Task: estimate the r2SCAN result for tetragonal Au7Sr2Ge (No. 115).
Answer: avg. Bader vol. (Sr) 18.7 Å^3, avg. Bader vol. (Au) 24.0 Å^3 and avg. Bader vol. (Ge) 19.1 Å^3

Q: What does r2SCAN give for hexagonal Ga3PtSc3Ge2 (No. 189)?
A: The Sc-site Vzz is 0.56 ×10²¹ V/m², the EFG asymmetry (Sc) is 0.75, the magnitude of the Sc quadrupole coupling constant is 2.96 MHz, the position of the highest-frequency peak in the scandium NQR spectrum is 0.597 MHz, the Ga-site Vzz is -6.17 ×10²¹ V/m² and the EFG asymmetry (Ga) is 0.29.

Q: What does r2SCAN give for monoclinic Pd4Ti2ZrAs4 (No. 6)?
A: The Zr-4d N(EF) per eV per Zr atom is 0.23, the Ti-3d N(EF) per eV per Ti atom is 0.39, the Pd-4d N(EF) per eV per Pd atom is 0.077, the As-4s N(EF) per eV per As atom is 0.003 and the As-4p N(EF) per eV per As atom is 0.072.

Q: What does r²SCAN+U give for trigonal NpKGeBr6 (No. 163)?
A: The magnetization M is 0.44 μ_B/atom.

Task: estimate the r2SCAN result for tetragonal Rh5NiV2 (No. 139).
Answer: V-3d N(EF) per eV per V atom 0.57, Ni-3d N(EF) per eV per Ni atom 0.68 and Rh-4d N(EF) per eV per Rh atom 0.51

Task: estimate the r2SCAN result for monoclinic Ca2Si5N8 (No. 9).
Answer: 3p-projected electron count per Si site in the occupied bands 1.1, VBM-referenced center of mass of the occupied Si 3p partial DOS -4.93 eV, 2p-projected electron count per N site in the occupied bands 4.6 and VBM-referenced center of mass of the occupied N 2p partial DOS -3.24 eV

Q: What does r2SCAN give for NiPt6Zn (P4/mmm)?
A: The shortest Ni–Pt distance is 2.72 Å, the shortest Pt–Pt bond length is 2.72 Å and the shortest Pt–Zn distance is 2.74 Å.

Q: What does r2SCAN give for orthorhombic NiSc4Si8 (No. 25)?
A: The unscreened plasma energy of the conduction electrons is 4.20 eV, the minimum Drude plasma frequency over polarization directions is 2.07 eV, the position of the lowest plasmon resonance is 17.25 eV, the solar absorptance at zero transmittance is 43 %, the visible light transmission (VLT) through a 10 nm film is 22 % and the bandwidth of hyperbolic dispersion is 0.00 eV.